anatase titanium(IV) oxide (space group No. 141) (-0.8% biaxial strain in the (001) plane) was studied in DFT-PBEsol, where its out-of-plane strain ε_⊥ for the (001) orientation equals 1.279 %.

Within PET-OMat-S (machine-learned potential), Ag2BiAsO6 (space group C2) (+2.4% uniaxial strain along [100]) is found to have a strain energy per atom of 2.949 meV/atom and a uniaxial stress (tension positive) of 2.766 GPa.

Within DFT-PBEsol, Ca3PIBr2 (space group P4/mmm) is found to have a ΔH_f of -1.77 eV per atom.

trigonal Sr3Ti2SnO9 (space group No. 164) (-3.6% uniaxial strain along [11-20]) was studied in evGW@r2SCAN, where its theoretical VBM–CBM gap equals 5.30 eV.

Within LDA (VWN), rhombohedral platinum disulphide (space group No. 166) is found to have a theoretical VBM–CBM gap of 0.50 eV. Experimentally, PtS2 (P-3m1) has a band gap of 0.95 eV (layer-type structure).

monoclinic Na2LaBiS4 (space group No. 10) was studied in DFT (r2SCAN), where its ΔH_f equals -1.52 eV per atom.

cubic ScIr2Ga (space group No. 225) (+2% biaxial strain in the (110) plane, other dimensions held) was studied in DFT (r2SCAN), where its mean distance to the closest neighbouring atom equals 2.707 Å, its minimum first-shell distance around Ir equals 2.705 Å and its longest center-to-vertex distance in the Ir coordination polyhedron equals 2.748 Å.

CdHgZn2Te4 (space group P-4m2) was studied in r2SCAN+D4, where its electron effective mass equals 0.07 mₑ.

Within DFT-PBEsol, triclinic LiGe2H3O5 (space group No. 1) is found to have a theoretical minimum direct band gap of 2.098 eV.

Within PET-OMat-S (machine-learned potential), monoclinic AlGa3SbAs3 (space group No. 6) is found to have a mean atomic volume of 25.2 A^3/atom.

cubic MgTiNi2 (space group No. 225) was studied in DFT (r2SCAN), where its density ρ equals 5.913 g/cm3, its mean distance to the closest neighbouring atom equals 2.586 Å, its cell parameter a equals 5.971 Å and its ⟨d⟩ from the Ti site to its 8 NNs equals 2.586 Å.

tetragonal TiCu4ZnAl2 (space group No. 123) was studied in DFT-PBEsol, where its ΔH_f equals -0.22 eV per atom.

Within DFT-PBEsol, NbMo5 (space group Cmmm) is found to have a B_0 of 264 GPa.

Within DFT (LDA), orthorhombic Al2NP (space group No. 31) (at 3 GPa) is found to have a mean atomic volume of 13.9 A^3/atom.

Within mBJ, Ga2AlP2Sb (space group I-4m2) is found to have an orientationally averaged effective hole mass (harmonic average) of 0.261 mₑ.

monoclinic La4Hf3ZrGe4 (space group No. 12) was studied in DFT (r2SCAN), where its ΔH_f equals -0.68 eV per atom.

Within DFT (LDA), Co3Ga2Ge (space group Cmmm) (+2.4% shear strain between [100] and [001]) is found to have a theoretical VBM–CBM gap of 0.00 eV.

Within DFT-PBEsol, trigonal GeSi10C (space group No. 156) (+0.75% biaxial strain in the (11-20) plane) (remark: without LO-TO splitting) is found to have a highest-frequency Γ mode without LO–TO splitting of 709 cm⁻¹.

In2Al5N4As3 (space group R3m) was studied in hybrid DFT (HSE06), where its density of states N(E) averaged over approximately E_F ± 0.4 eV equals 0.158 states/eV per atom.

rhombohedral CdHg4SeTe4 (space group No. 160) (+1.5% biaxial strain in the (11-20) plane) was studied in DFT (LDA), where its mean atomic volume equals 32.9 A^3/atom.

Within SevenNet-0 (machine-learned potential), AlNbO4 (space group Pnc2) (+2.4% uniaxial strain along [100]) is found to have a mean atomic volume of 10.6 A^3/atom.

rhombohedral GeSn5C2 (space group No. 160) was studied in DFT (r2SCAN) (remark: doubtful: two programs disagree under PBEsol), where its mean distance to the closest neighbouring atom equals 2.412 Å, its cell parameter a equals 3.563 Å and its c-axis lattice parameter equals 48.66 Å.

Within PBEsol+DMFT, Mo6GaSi (space group Pm-3) is found to have a largest paramagnetic-state d-shell local moment at long times of 0.000 μ_B, an instantaneous d-shell moment (maximum over sites) of 1.748 μ_B and a quasiparticle mass enhancement of 1.098.

Within GW (G0W0 from LDA), CdI2-type hafnium(IV) sulfide (-4.5% uniaxial strain along [11-20]) is found to have a theoretical minimum direct band gap of 2.463 eV.

Within HSE06+BSE, delafossite copper(I) aluminate (space group No. 166) (-3% biaxial strain in the (11-20) plane, other dimensions held) is found to have a binding energy of the lowest zero-momentum exciton of 0.491 eV, an excitation energy of the lowest-lying bright excitonic state of 3.362 eV and a refractive index at 589 nm including excitonic effects of 2.573.

monoclinic AlScIn2N4 (space group No. 8) was studied in DFT (r2SCAN), where its ⟨d⟩ from the Al site to its 6 NNs equals 2.144 Å.

tetragonal CaAuZn2Si (space group No. 107) (-2.4% uniaxial strain along [100]) was studied in HISS, where its lowest ω_opt(Γ) (< 0 if imaginary) equals 95.09 cm⁻¹.

Within hybrid DFT (HSE06), cubic Cu3Te (space group No. 221) is found to have a density of states N(E) averaged over approximately E_F ± 0.2 eV of 0.125 states/eV per atom.

Within r2SCAN+D3(BJ), SrAl2SnO6 (space group R-3) is found to have an orientationally averaged effective hole mass (harmonic average) of 1.888 mₑ and a highest Γ-point phonon frequency of the simulation cell of 654.0 cm⁻¹.

Within DFT (r2SCAN), orthorhombic indium orthoarsenate (space group No. 63) is found to have a mean atomic volume of 13.1 A^3/atom.

Within MACE-MPA-0 (machine-learned potential), K3Ag3Bi2 (space group R-3m) is found to have a lowest ω_opt(Γ) (< 0 if imaginary) of 48.05 cm⁻¹.

orthorhombic indium(II) telluride (space group No. 71) was studied in DFT (r2SCAN), where its density ρ equals 6.691 g/cm3, its mean distance to the closest neighbouring atom equals 2.928 Å, its cell parameter a equals 4.402 Å, its cell length b equals 4.484 Å, its c-axis lattice parameter equals 12.19 Å and its ⟨d⟩ from the Te site to its 3 NNs equals 3.075 Å. As measured, InTe (I4/mcm) has a density of 6.29 g/cm³ (298 K).